First-principles data

DD-PBE0 gives interstitial Cl in amorphous In2O3 (at a site where it rests at charge -1 as a chloride ion, with Cl bonded to In at 2.62 Å, In at 2.68 Å, In at 2.88 Å, Fermi level at the conduction band minimum, against ½Cl2) (remark: a learned potential made the glass; not checked against measurements; one site in one model; a lower form exists; includes a lasting rearrangement of the glass) a formation energy in charge state -1 of -0.35 eV.
harmonic transition-state theory on rev-vdW-DF2 predicts that the reaction SiH4* → SiH3* + H* on Si-terminated tetragonal MoSi2(112) precovered with 6.5 I per nm² (1.24 nm² cell) (remark: this method missed its lab check on clean surfaces' barriers; the surface itself rearranges; the layer rearranges into a lower form than its reference; the layer has a lower arrangement that the search missed) has a log10 of the reverse reaction rate per site in s⁻¹ at unit coverages and 300 °C of 5.2.
r²SCAN-D4//rev-vdW-DF2 predicts that BiF5 (solid) (chain structure, space group I4/m, 1 formula unit per primitive cell) (remark: the same calculation in rev-vdW-DF2 missed its lab check on differences between like compounds; melting and decomposition are ignored; the crystal's bond lengths may be wrong, to judge by measurements) has a vapour pressure at 0 °C expressed as log₁₀(p/Pa) of -5.0, a vapour pressure at 25 °C expressed as log₁₀(p/Pa) of -3.3, a vapour pressure at 50 °C expressed as log₁₀(p/Pa) of -1.8, a vapour pressure at 100 °C expressed as log₁₀(p/Pa) of 0.5 and a temperature for a sublimation pressure of 1 Torr of 420 K.
DFT (r2SCAN) predicts that the (Na_Zn–Ag_Zn) defect complex in zinc-blende ZnS (most stable geometry for each charge state) (remark: the pair may not be bound; not checked against measurements) has a P_min (q = -2, EF at VBM), lowest principal value of the elastic dipole tensor Pij (P > 0 for expansion) of 8.1 eV, an elastic dipole P_mid (intermediate eigenvalue, positive for outward expansion of the crystal), charge -2, EF = VBM of 10.1 eV and a largest eigenvalue of the defect force-dipole tensor at charge -2, with the Fermi level at the valence band edge (positive when the defect expands the lattice) of 10.2 eV.
TASK gives a near-interface As vacancy at Al2O3 on As-terminated In0.5Ga0.5As(001) (1.1 Å into the In0.5Ga0.5As from interface 1, the upper As-terminated (001) face of In0.5Ga0.5As against Al2O3, at a site bonded to 1 Al + 1 Ga + 1 In) (remark: one site in one model; one charge is only metastable; not converged with the cell's size; a charge may be bound only by the small cell; the same calculation in HSE06 missed its lab check) a thermodynamic charge-state transition energy (+1/0) from the valence band top of In0.5Ga0.5As of 0.91 eV.
r²SCAN+rVV10 predicts that Pbcn-phase HfO2 with Y and W substituting 6.25% and 3.12% of the cations, respectively (cell and ions relaxed to zero stress, single Hf29Y2WO64 SQS cell) has a Bader charge of Y (average) of 2.26 e, a Bader charge of Hf (average) of 2.74 e, a Bader charge of W (average) of 3.17 e and a Bader charge of O (average) of -1.36 e.
r²SCAN ΔSCF on r²SCAN+rVV10 geometries gives a Si atom (in H2ISi; bonded to 2 H and I, and to F of the surface) of reacted SiH2I2 (split into FH2ISi (with F from the slab, with no bond to the surface) and I (on Zn)) on fluorinated wurtzite ZnO(10-10), with 11.9 F per nm² (coverage 0.75 per nm²) (remark: not checked against measurements; the surface is metastable, as it has a lower form; other products may be lower) a Si 2p3/2 core-level shift relative to Si bonded to 2 H and 2 I in gas-phase SiH2I2 of 0.37 eV, an initial-state contribution to the Si 2p3/2 core-level shift relative to Si bonded to 2 H and 2 I in gas-phase SiH2I2 of 0.71 eV and a Si 2p3/2 XPS shift, final-state part (ref. Si bonded to 2 H and 2 I in SiH2I2 gas) of -0.34 eV.
RPBE on r²SCAN geometries predicts that vacancy-assisted iridium migration in rhodium silicide (Pnma) (initial Ir substitution on the Si sublattice with an Si vacancy, most stable pair places Ir on a Rh site, setting b < a < c) (remark: not checked against measurements; may not be converged with the cell's size; the host rearranges differently round the pair and the lone vacancy) has a solute–vacancy binding enthalpy at 0 K (positive when the pair is bound) of 0.65 eV.
TASK on r²SCAN geometries predicts that ZnO (P63mc) with Sc on 1.39% of the Zn sites (5.9×10²⁰ cm⁻³) (periodic array of neutral dopants, at the undoped r2SCAN lattice, no spin-orbit coupling) (remark: not checked against measurements) has a carrier group velocity at the Fermi surface divided by that of the pristine host band, corrected for the array's zone folding of 0.99, an unfolded-band spectral weight at kF of 99 %, a Sc band character at EF of 0.5 % and a percentage contribution of the replaced atom to the undoped band at the Fermi level of 0.7 %.
DFT (r2SCAN) gives the bound Br–vacancy pair, with the vacancy on the Al site, in Ni2Al3 (P-3m1) (lowest-energy Al site, Br coordinated by 5 Ni and 3 Al, vacancy formation energy included, Br referenced to Br2 gas and Al to the pure element) (remark: not checked against measurements) a solution energy E_sol excluding zero-point energy of 3.24 eV and a solution energy E_sol including zero-point energy of 3.25 eV.
LAK on r²SCAN geometries predicts that an O atom (bonded to 3 Ga; 2.98 Å from the defect) at an O vacancy (charge +2; the missing O was bonded to 3 Ga; nearest metals Ga at 1.6 Å, Ga at 2.1 Å, Ga at 2.2 Å, Ga at 3.1 Å and Ga at 3.3 Å) in amorphous-phase Ga2O3 (remark: such values missed their lab check; a learned potential made the glass; includes a lasting rearrangement of the glass) has a NQCC C_Q for ¹⁷O of 5.42 MHz.
DD-PBE0 on HSE06 geometries gives Ag_i in corundum (aluminum oxide) (charge 0, spin 1/2, about C3 symmetry, nucleus: Al with 3 O at 1.78 Å and 1 Ag at 2.17 Å, with the most spin) (remark: this charge is never the stable one) an aluminum-27 nuclear quadrupole coupling eQV_zz/h of -19.0 MHz and an integrated spin magnetization in the atom's Voronoi volume of 0.328 electrons.